First-principles data

ZnIr₃Y₂ in R-3m, point defect Mn_Ir, site fraction 1/12 by HSE12s → near-Fermi-level density of states (DOS, window half-width ≈ 0.4 eV) 0.495 states/eV per atom, near-EF spin polarization -6.40 %, net spin magnetization integrated over the cell 5.056 Bohr magnetons, largest on-site spin moment 4.352 Bohr magnetons
Ba₂GeO₂Te₂ in P2₁/m, (010) facet, 12.8 Å thick film by HSE06 → calculated energy band gap 2.15 eV
Al₂Co₈NbTa in P3m1, neutral point defect Co_Al (next to 3 Al, 12 Co and 1 Nb), 36-atom supercell, referenced to the pure elements by r²SCAN → energy of formation 0.93 eV
YTaN2O in Pmc21, (010) surface, 18.4 Å film by r2SCAN+D3(BJ) → CBM depth below vacuum 2.61 eV
Hf3ZrS7Te in P3m1, Y substituting for Zr, 1 in 4 by HSE06+D3(BJ) → substitution energy -0.30 eV
ordered RuGe₀.₁₂₅Si₀.₈₇₅ in P4/mmm by HSE12s → near-Fermi-level density of states (DOS, window half-width ≈ 0.4 eV) 0.112 states/eV per atom
ZnBF₅ in C2/c, point defect Cd_Zn, site fraction 1/4 by revPBE0 → calculated maximum bandgap in the neighbourhood of the Fermi energy 8.308 eV, calculated energy gap between occupied and unoccupied states 8.308 eV
Ga₉Cu₂Ca₃ in C2/m, neutral point defect v_Ga (6-fold site), 28 atoms per supercell by PBEsol → near-Fermi-level density of states (DOS, window half-width ≈ 0.4 eV) 0.306 states/eV per atom
V3P in Pm-3n, Cl substituting for P, 1 in 8 by r²SCAN → substitution energy 4.10 eV
GaNb₆Ti in Amm2, point defect Hf_Ti, site fraction 1/4 by PBEsol → near-Fermi-level density of states (DOS, window half-width ≈ 0.4 eV) 1.004 states/eV per atom
CeTeCl in P4/nmm by PBEsol → total magnetic moment per atom 0.33 μB per atom
Sn₅S₆ in C2/m, (010) facet, 16.9 Å thick film by HSE06 → calculated smallest direct gap 0.799 eV
V₂CaO₅ in Pmmn, point defect S_O (next to 1 V), site fraction 1/20 by r2SCAN+rVV10 (remark: not the ground state) → calculated energy gap between occupied and unoccupied states 0.621 eV
Zr4AsSe5 in C2/m by PBEsol → E_form -1.33 eV per atom
Sn₂GeSi₃N₈ in R3m, point defect Ce_Sn (4-fold site), site fraction 1/4 by PBEsol → substitution energy -1.49 eV
SrCuTeF in P4/nmm, Sb substituting for Te, 1 in 8 by HSE06 → calculated maximum bandgap in the neighbourhood of the Fermi energy 1.933 eV, calculated energy gap between occupied and unoccupied states 0.000 eV, largest on-site spin moment 0.172 Bohr magnetons